Cu2Al3 in P-3m1, trigonal, N at a vacancy of Cu near Cu on Al's site, replacing one 2d Al atom by r2SCAN + defect scattering theory (remark: not checked against measurements) -> direction-averaged residual resistivity per atomic percent in the dilute limit 38.7 μΩ cm per at.%, a-axis residual resistivity per atomic percent in the dilute limit 35.3 μΩ cm per at.%, c-axis residual resistivity per atomic percent in the dilute limit 45.5 μΩ cm per at.%
Al3Ti in I4/mmm, tetragonal, defect pair of an interstitial H atom and a vacant Ti site (H_{i}–Va_{Ti}), D022 structure by RPBE + defect scattering theory (remark: not checked against measurements) -> direction-averaged residual resistivity per atomic percent in the dilute limit 39.8 μΩ cm per at.%
Zr4Al3 in P6/mmm, hexagonal, defect pair of an interstitial N atom and a vacant Al site (N_{i}–Va_{Al}) by PBEsol + defect scattering theory (remark: not checked against measurements) -> direction-averaged residual resistivity per atomic percent in the dilute limit 40.5 μΩ cm per at.%